Within r2SCAN+U, Fe2PdO5 (C2/c, #15) is found to have a rms displacement at 298 K (O, a) of 0.079 Å, a rms displacement at 298 K (O, b) of 0.070 Å and a rms displacement at 298 K (O, c) of 0.077 Å. Cs3W2Cl9 (P63/mmc, #194) was studied in r2SCAN+U+rVV10, where its rms displacement at 298 K (Cs, c) equals 0.159 Å, its rms displacement at 298 K (Cs, perpendicular to c) equals 0.154 Å, its rms displacement at 298 K (W, c) equals 0.128 Å, its rms displacement at 298 K (W, perpendicular to c) equals 0.119 Å, its rms displacement at 298 K (Cl, c) equals 0.150 Å and its rms displacement at 298 K (Cl, perpendicular to c) equals 0.147 Å. Within r2SCAN+rVV10, Ca2Ga2Se2S3 (P-3m1, #164) is found to have a rms displacement at 298 K (S, c) of 0.098 Å and a rms displacement at 298 K (S, perpendicular to c) of 0.105 Å. MgFeCr4O8 (Cm) was studied in r2SCAN+U, where its rms displacement at 298 K (Mg, a) equals 0.068 Å, its rms displacement at 298 K (Mg, b) equals 0.070 Å, its rms displacement at 298 K (Mg, c) equals 0.069 Å, its rms displacement at 298 K (Fe, a) equals 0.071 Å, its rms displacement at 298 K (Fe, b) equals 0.087 Å and its rms displacement at 298 K (Fe, c) equals 0.083 Å. Within r2SCAN+U, Sr2MnSn2O8 (C2/m, #12) is found to have a rms displacement at 298 K (Sr, a) of 0.075 Å, a rms displacement at 298 K (Sr, b) of 0.077 Å, a rms displacement at 298 K (Sr, c) of 0.090 Å, a rms displacement at 298 K (Mn, a) of 0.067 Å, a rms displacement at 298 K (Mn, b) of 0.064 Å and a rms displacement at 298 K (Mn, c) of 0.057 Å. Within r2SCAN+U, TiO (P-62m) is found to have a rms displacement at 298 K (Ti, c) of 0.053 Å, a rms displacement at 298 K (Ti, perpendicular to c) of 0.055 Å, a rms displacement at 298 K (O, c) of 0.064 Å and a rms displacement at 298 K (O, perpendicular to c) of 0.061 Å. Sr2InTaO6 (P21/c) was studied in r2SCAN, where its rms displacement at 298 K (Ta, a) equals 0.055 Å, its rms displacement at 298 K (Ta, b) equals 0.055 Å, its rms displacement at 298 K (Ta, c) equals 0.055 Å, its rms displacement at 298 K (O, a) equals 0.086 Å, its rms displacement at 298 K (O, b) equals 0.091 Å and its rms displacement at 298 K (O, c) equals 0.088 Å. CaNi2F6 (P-31m, #162) was studied in r2SCAN+U, where its rms displacement at 298 K (Ca, c) equals 0.080 Å, its rms displacement at 298 K (Ca, perpendicular to c) equals 0.090 Å, its rms displacement at 298 K (Ni, c) equals 0.093 Å, its rms displacement at 298 K (Ni, perpendicular to c) equals 0.079 Å, its rms displacement at 298 K (F, c) equals 0.115 Å and its rms displacement at 298 K (F, perpendicular to c) equals 0.105 Å. Within r2SCAN, CsCdP3O9 (Pnma, #62) is found to have a rms displacement at 298 K (P, a) of 0.114 Å, a rms displacement at 298 K (P, b) of 0.096 Å, a rms displacement at 298 K (P, c) of 0.094 Å, a rms displacement at 298 K (O, a) of 0.147 Å, a rms displacement at 298 K (O, b) of 0.137 Å and a rms displacement at 298 K (O, c) of 0.125 Å. Na2MoBr6 (R-3, #148) was studied in r2SCAN+U+rVV10, where its rms displacement at 298 K (Na, c) equals 0.261 Å, its rms displacement at 298 K (Na, perpendicular to c) equals 0.162 Å, its rms displacement at 298 K (Mo, c) equals 0.144 Å, its rms displacement at 298 K (Mo, perpendicular to c) equals 0.131 Å, its rms displacement at 298 K (Br, c) equals 0.166 Å and its rms displacement at 298 K (Br, perpendicular to c) equals 0.162 Å. Within r2SCAN, Ba2CuSi2O7 (P-421m) is found to have a rms displacement at 298 K (O, c) of 0.096 Å and a rms displacement at 298 K (O, perpendicular to c) of 0.104 Å. Within r2SCAN, orthorhombic KCdF3 (Pnma) is found to have a rms displacement at 298 K (K, a) of 0.147 Å, a rms displacement at 298 K (K, b) of 0.151 Å, a rms displacement at 298 K (K, c) of 0.151 Å, a rms displacement at 298 K (Cd, a) of 0.095 Å, a rms displacement at 298 K (Cd, b) of 0.098 Å and a rms displacement at 298 K (Cd, c) of 0.099 Å. Zr2CuGe4 (Cmcm) was studied in r2SCAN, where its rms displacement at 298 K (Zr, a) equals 0.062 Å, its rms displacement at 298 K (Zr, b) equals 0.063 Å, its rms displacement at 298 K (Zr, c) equals 0.062 Å, its rms displacement at 298 K (Cu, a) equals 0.081 Å, its rms displacement at 298 K (Cu, b) equals 0.083 Å and its rms displacement at 298 K (Cu, c) equals 0.081 Å. Within r2SCAN+U, MnGeO4 (Cmmm, #65) is found to have a rms displacement at 298 K (Mn, a) of 0.050 Å, a rms displacement at 298 K (Mn, b) of 0.048 Å, a rms displacement at 298 K (Mn, c) of 0.045 Å, a rms displacement at 298 K (Ge, a) of 0.053 Å, a rms displacement at 298 K (Ge, b) of 0.053 Å and a rms displacement at 298 K (Ge, c) of 0.044 Å. InRhF6 (R-3, #148) was studied in r2SCAN, where its rms displacement at 298 K (In, c) equals 0.078 Å, its rms displacement at 298 K (In, perpendicular to c) equals 0.084 Å, its rms displacement at 298 K (Rh, c) equals 0.072 Å, its rms displacement at 298 K (Rh, perpendicular to c) equals 0.077 Å, its rms displacement at 298 K (F, c) equals 0.117 Å and its rms displacement at 298 K (F, perpendicular to c) equals 0.109 Å. NaB3H8 (Pmn21, #31) was studied in r2SCAN+rVV10, where its rms displacement at 298 K (Na, a) equals 0.238 Å, its rms displacement at 298 K (Na, b) equals 0.173 Å, its rms displacement at 298 K (Na, c) equals 0.180 Å, its rms displacement at 298 K (B, a) equals 0.152 Å, its rms displacement at 298 K (B, b) equals 0.136 Å and its rms displacement at 298 K (B, c) equals 0.164 Å. T′-phase Nd2CuO4 was studied in r2SCAN, where its rms displacement at 298 K (Nd, c) equals 0.072 Å, its rms displacement at 298 K (Nd, perpendicular to c) equals 0.067 Å, its rms displacement at 298 K (Cu, c) equals 0.081 Å, its rms displacement at 298 K (Cu, perpendicular to c) equals 0.061 Å, its rms displacement at 298 K (O, c) equals 0.097 Å and its rms displacement at 298 K (O, perpendicular to c) equals 0.077 Å. Within r2SCAN+rVV10, LiBaP (P63/mmc, #194) is found to have a rms displacement at 298 K (Li, c) of 0.152 Å, a rms displacement at 298 K (Li, perpendicular to c) of 0.122 Å, a rms displacement at 298 K (Ba, c) of 0.105 Å, a rms displacement at 298 K (Ba, perpendicular to c) of 0.107 Å, a rms displacement at 298 K (P, c) of 0.116 Å and a rms displacement at 298 K (P, perpendicular to c) of 0.091 Å. Within r2SCAN+rVV10, EuAl2Se4 (Cccm, #66) is found to have a rms displacement at 298 K (Se, a) of 0.095 Å, a rms displacement at 298 K (Se, b) of 0.107 Å and a rms displacement at 298 K (Se, c) of 0.105 Å. Within r2SCAN, Na2GeO3 (Cmc21, #36) is found to have a rms displacement at 298 K (Na, a) of 0.109 Å, a rms displacement at 298 K (Na, b) of 0.113 Å, a rms displacement at 298 K (Na, c) of 0.114 Å, a rms displacement at 298 K (Ge, a) of 0.082 Å, a rms displacement at 298 K (Ge, b) of 0.079 Å and a rms displacement at 298 K (Ge, c) of 0.075 Å. Within r2SCAN+U, Ba3CoSb2O9 (P63/mmc) is found to have a rms displacement at 298 K (Ba, c) of 0.094 Å, a rms displacement at 298 K (Ba, perpendicular to c) of 0.084 Å, a rms displacement at 298 K (Co, c) of 0.072 Å, a rms displacement at 298 K (Co, perpendicular to c) of 0.071 Å, a rms displacement at 298 K (Sb, c) of 0.059 Å and a rms displacement at 298 K (Sb, perpendicular to c) of 0.064 Å. Sc4V2O9 (P-3c1) was studied in r2SCAN+U, where its rms displacement at 298 K (Sc, c) equals 0.067 Å, its rms displacement at 298 K (Sc, perpendicular to c) equals 0.066 Å, its rms displacement at 298 K (V, c) equals 0.063 Å, its rms displacement at 298 K (V, perpendicular to c) equals 0.063 Å, its rms displacement at 298 K (O, c) equals 0.080 Å and its rms displacement at 298 K (O, perpendicular to c) equals 0.075 Å. Within r2SCAN, rhabdophane-type SmPO4 (P6422, #181) is found to have a rms displacement at 298 K (Sm, c) of 0.066 Å, a rms displacement at 298 K (Sm, perpendicular to c) of 0.076 Å, a rms displacement at 298 K (P, c) of 0.060 Å, a rms displacement at 298 K (P, perpendicular to c) of 0.082 Å, a rms displacement at 298 K (O, c) of 0.083 Å and a rms displacement at 298 K (O, perpendicular to c) of 0.104 Å. Within r2SCAN+U, ZnNi4O5 (Immm, #71) is found to have a rms displacement at 298 K (Zn, a) of 0.070 Å, a rms displacement at 298 K (Zn, b) of 0.067 Å, a rms displacement at 298 K (Zn, c) of 0.070 Å, a rms displacement at 298 K (Ni, a) of 0.060 Å, a rms displacement at 298 K (Ni, b) of 0.061 Å and a rms displacement at 298 K (Ni, c) of 0.061 Å. Within r2SCAN, Sn2O(SO4) (P-421c, #114) is found to have a rms displacement at 298 K (Sn, c) of 0.113 Å, a rms displacement at 298 K (Sn, perpendicular to c) of 0.126 Å, a rms displacement at 298 K (S, c) of 0.103 Å, a rms displacement at 298 K (S, perpendicular to c) of 0.118 Å, a rms displacement at 298 K (O, c) of 0.136 Å and a rms displacement at 298 K (O, perpendicular to c) of 0.143 Å. ZrTeSeS (P21/m, #11) was studied in r2SCAN+rVV10, where its rms displacement at 298 K (Zr, a) equals 0.089 Å, its rms displacement at 298 K (Zr, b) equals 0.075 Å, its rms displacement at 298 K (Zr, c) equals 0.096 Å, its rms displacement at 298 K (Te, a) equals 0.098 Å, its rms displacement at 298 K (Te, b) equals 0.104 Å and its rms displacement at 298 K (Te, c) equals 0.108 Å. SrLaCuS3 (Pnma) was studied in r2SCAN, where its rms displacement at 298 K (Cu, a) equals 0.105 Å, its rms displacement at 298 K (Cu, b) equals 0.118 Å, its rms displacement at 298 K (Cu, c) equals 0.113 Å, its rms displacement at 298 K (S, a) equals 0.088 Å, its rms displacement at 298 K (S, b) equals 0.089 Å and its rms displacement at 298 K (S, c) equals 0.090 Å. Within r2SCAN+rVV10, L-SbOF (Pnma) is found to have a rms displacement at 298 K (F, a) of 0.129 Å, a rms displacement at 298 K (F, b) of 0.148 Å and a rms displacement at 298 K (F, c) of 0.186 Å. BaSrSiO4 (P212121, #19) was studied in r2SCAN, where its rms displacement at 298 K (Ba, a) equals 0.085 Å, its rms displacement at 298 K (Ba, b) equals 0.078 Å, its rms displacement at 298 K (Ba, c) equals 0.089 Å, its rms displacement at 298 K (Sr, a) equals 0.088 Å, its rms displacement at 298 K (Sr, b) equals 0.077 Å and its rms displacement at 298 K (Sr, c) equals 0.079 Å. LiSb2F7 (Pnma, #62) was studied in r2SCAN+rVV10, where its rms displacement at 298 K (Li, a) equals 0.138 Å, its rms displacement at 298 K (Li, b) equals 0.120 Å, its rms displacement at 298 K (Li, c) equals 0.134 Å, its rms displacement at 298 K (Sb, a) equals 0.109 Å, its rms displacement at 298 K (Sb, b) equals 0.097 Å and its rms displacement at 298 K (Sb, c) equals 0.111 Å. Sc3AlO6 (Cmc21) was studied in r2SCAN, where its rms displacement at 298 K (O, a) equals 0.077 Å, its rms displacement at 298 K (O, b) equals 0.074 Å and its rms displacement at 298 K (O, c) equals 0.070 Å. Within r2SCAN+U, CoP2O6 (C2/c, #15) is found to have a rms displacement at 298 K (Co, a) of 0.083 Å, a rms displacement at 298 K (Co, b) of 0.077 Å, a rms displacement at 298 K (Co, c) of 0.084 Å, a rms displacement at 298 K (P, a) of 0.078 Å, a rms displacement at 298 K (P, b) of 0.073 Å and a rms displacement at 298 K (P, c) of 0.083 Å.